First-principles data

- Ac3MnAlS7 (P63): r²SCAN nearest neighbours (Al–S) 2.21 Å, nearest neighbours (Mn–S) 2.60 Å, nearest neighbours (Ac–S) 2.97 Å
- Cu$_6$Si$_2$Sr (P4/mmm): r²SCAN resistivity times mean free path along worst axis 17.2 ×10⁻¹⁶ Ω m²
- In$_4$SnTe$_5$ (I4/mmm): r2SCAN+rVV10 unscreened plasma energy of free electrons 5.01 eV, least unscreened plasma energy over polarisations 4.95 eV, lowest plasmon 14.15 eV, sunlight absorbed by an opaque piece 42 %, daylight through a 10 nm film 19 %, width of hyperbolic range 0.00 eV
- AgCoSe2 (C2/m): r²SCAN electrons per atom (filled shells, Ag 4d) 9.8, band centre from the Fermi level (filled shells, Ag 4d) -4.49 eV, electrons per atom (filled shells, Co 3d) 7.7, band centre from the Fermi level (filled shells, Co 3d) -1.98 eV, electrons per atom (filled shells, Se 4p) 4.5, band centre from the Fermi level (filled shells, Se 4p) -3.84 eV
- Ni$_{12}$Si$_3$Ta (P4/mmm): r²SCAN states at Fermi level with spin-orbit coupling 0.21 per eV per atom, cohesive energy with spin-orbit coupling 5.17 eV/atom
- Pd7As2Te (I4/mmm): r²SCAN colour CIELAB (L*) 76, colour CIELAB (a*) 3, colour CIELAB (b*) 7, colour CIELAB (C*) 8
- AcCu2GeSi (I4mm): r²SCAN field gradient Vzz (Ge) 7.43 ×10²¹ V/m², field gradient's asymmetry (Ge) 0.00, quadrupole coupling size (Ge) 35.2 MHz, highest NQR line (Ge) 5.87 MHz, field gradient Vzz (Si) 3.24 ×10²¹ V/m², field gradient's asymmetry (Si) 0.00
- Br$_6$CaCsEr (P312): r2SCAN+rVV10 energy of formation -2.18 eV per atom